Computed values

Calculations on an isolated system of one neutral sulfur atom and one neutral iron atom (lowest-lying state found, measured from the free-atom dissociation limit) with scalar-relativistic LDA (remark: not checked against measurements) yield an energy relative to the separated atoms at R = 1.8 Å of -4.826 eV.
With scalar-relativistic ωB97M-V, we obtain for an isolated system of one neutral iodine atom and one neutral platinum atom (lowest-lying state found, measured from the free-atom dissociation limit) (remark: not checked against measurements; lacks spin-orbit coupling, which matters here) an energy relative to the separated atoms at R = 2 Å of 0.010 eV and an energy relative to the separated atoms at R = 2.2 Å of -2.188 eV.
With scalar-relativistic ωB97M-V, we obtain for an isolated system of one neutral magnesium atom and one neutral calcium atom (lowest-lying state found, measured from the free-atom dissociation limit) (remark: not checked against measurements) an energy relative to the separated atoms at R = 1.5 Å of 13.85 eV, an energy relative to the separated atoms at R = 1.6 Å of 10.63 eV, an energy relative to the separated atoms at R = 1.8 Å of 6.870 eV, an energy relative to the separated atoms at R = 2 Å of 4.843 eV, an energy relative to the separated atoms at R = 2.2 Å of 3.338 eV and an energy relative to the separated atoms at R = 2.4 Å of 2.278 eV.
With scalar-relativistic Hartree-Fock, we obtain for an isolated pair of neutral Sc and Cr atoms (lowest electronic state found, relative to the separate atoms) (remark: not checked against measurements) an energy relative to the separated atoms at R = 1.8 Å of 4.954 eV and an energy relative to the separated atoms at R = 2 Å of 3.189 eV.
Calculations on an isolated system of one neutral sodium atom and one neutral iron atom (lowest-lying state found, measured from the free-atom dissociation limit) with scalar-relativistic LDA (remark: not checked against measurements) yield an energy relative to the separated atoms at R = 1 Å of 48.66 eV, an energy relative to the separated atoms at R = 1.1 Å of 30.28 eV, an energy relative to the separated atoms at R = 1.2 Å of 18.76 eV, an energy relative to the separated atoms at R = 1.3 Å of 11.89 eV, an energy relative to the separated atoms at R = 1.4 Å of 7.647 eV and an energy relative to the separated atoms at R = 1.5 Å of 4.706 eV.
Calculations on an isolated system of one neutral potassium atom and one neutral molybdenum atom (lowest-lying state found, measured from the free-atom dissociation limit) with scalar-relativistic ωB97M-V (remark: not checked against measurements) yield an energy relative to the separated atoms at R = 2 Å of 2.887 eV, an energy relative to the separated atoms at R = 2.2 Å of 1.322 eV, an energy relative to the separated atoms at R = 2.4 Å of 0.377 eV, an energy relative to the separated atoms at R = 2.6 Å of -0.223 eV, an energy relative to the separated atoms at R = 2.8 Å of -0.589 eV and an energy relative to the separated atoms at R = 3 Å of -0.786 eV.
Calculations on an isolated system of one neutral iron atom and one neutral lanthanum atom (lowest-lying state found, measured from the free-atom dissociation limit) with scalar-relativistic MP2 (remark: not checked against measurements; less sure, as one determinant describes the pair poorly) yield an energy relative to the separated atoms at R = 2 Å of -1.180 eV.
Calculations on an isolated system of one neutral hydrogen atom and one neutral tellurium atom (lowest-lying state found, measured from the free-atom dissociation limit) with scalar-relativistic r²SCAN (remark: not checked against measurements) yield an energy relative to the separated atoms at R = 0.25 Å of 687.8 eV, an energy relative to the separated atoms at R = 0.3 Å of 463.7 eV, an energy relative to the separated atoms at R = 0.35 Å of 320.7 eV, an energy relative to the separated atoms at R = 0.4 Å of 227.6 eV, an energy relative to the separated atoms at R = 0.45 Å of 165.9 eV and an energy relative to the separated atoms at R = 0.5 Å of 124.0 eV.
With scalar-relativistic LDA, we obtain for an isolated pair of neutral Se and W atoms (lowest electronic state found, relative to the separate atoms) (remark: not checked against measurements) an energy relative to the separated atoms at R = 0.35 Å of 8603.4 eV, an energy relative to the separated atoms at R = 0.4 Å of 5857.5 eV, an energy relative to the separated atoms at R = 0.45 Å of 4123.8 eV, an energy relative to the separated atoms at R = 0.5 Å of 2960.1 eV, an energy relative to the separated atoms at R = 0.6 Å of 1546.4 eV and an energy relative to the separated atoms at R = 0.7 Å of 853.5 eV.
Calculations on an isolated system of one neutral palladium atom and one neutral gold atom (lowest-lying state found, measured from the free-atom dissociation limit) with scalar-relativistic LDA (remark: not checked against measurements) yield an energy relative to the separated atoms at R = 0.4 Å of 8088.2 eV, an energy relative to the separated atoms at R = 0.45 Å of 5619.2 eV, an energy relative to the separated atoms at R = 0.5 Å of 4018.3 eV, an energy relative to the separated atoms at R = 0.6 Å of 2205.5 eV, an energy relative to the separated atoms at R = 0.7 Å of 1266.2 eV and an energy relative to the separated atoms at R = 0.8 Å of 739.4 eV.
With scalar-relativistic Hartree-Fock, we obtain for an isolated pair of neutral Pd and Cd atoms (lowest electronic state found, relative to the separate atoms) (remark: not checked against measurements) an energy relative to the separated atoms at R = 0.8 Å of 606.4 eV, an energy relative to the separated atoms at R = 0.9 Å of 377.0 eV, an energy relative to the separated atoms at R = 1 Å of 243.9 eV, an energy relative to the separated atoms at R = 1.1 Å of 160.4 eV, an energy relative to the separated atoms at R = 1.2 Å of 106.2 eV and an energy relative to the separated atoms at R = 1.3 Å of 71.07 eV.
Calculations on an isolated system of one neutral sodium atom and one neutral rhenium atom (lowest-lying state found, measured from the free-atom dissociation limit) with scalar-relativistic CCSD(T) (remark: not checked against measurements) yield an energy relative to the separated atoms at R = 0.7 Å of 375.6 eV and an energy relative to the separated atoms at R = 0.8 Å of 230.6 eV.